Simulation summary

We ran r2SCAN on Zn$_{2}$AuLa$_{2}$ (space group C2/m) and found that its elastic constant C$_{44}$ is 24.7 GPa, its elastic constant C$_{55}$ is 14.2 GPa, its elastic constant C$_{66}$ is 15.0 GPa, its elastic constant C$_{15}$ is 2.0 GPa, its elastic constant C$_{25}$ is 5.8 GPa and its elastic constant C$_{35}$ is 4.1 GPa.
We ran r2SCAN on Pd6CuSb (space group C2/m) and found that its Sb 5p electron count per atom (filled states) is 3.1 and its antimony 5p band centre (filled states only, Fermi level at zero) is -4.75 eV.
We ran r2SCAN on VSr$_{2}$N$_{3}$ (space group Cmce) and found that its electron effective mass is 0.79 m_0.
We ran r2SCAN on MoScB$_{2}$ (space group Amm2) and found that its C$_{abs}$/V of a small sphere in water (400–700 nm) is 11 μm²/μm³ and its C$_{abs}$/V of a small sphere in water (700–1350 nm) is 4.4 μm²/μm³.